low-cristobalite SiO2(101) (single-silanol coverage: 4.9 nm⁻²), band of the Si-O stretch of OH bonded to Si (the higher in wavenumber of 2 such; one mode per cell) at the reacting site after the step Zn-O-H* + Hf(NMe2)4 → Zn-O-Hf(NMe2)3* + HNMe2 (earlier: ZnMe2 binds at O-H and loses Me as CH4, then H2O replaces the grafted group's Me with OH, releasing CH4), simulation cell of 1.6 nm² by r²SCAN+rVV10 (remark: not checked against measurements; the product may have lower forms) -> infrared intensity (per cell, field normal to the surface) 76 km/mol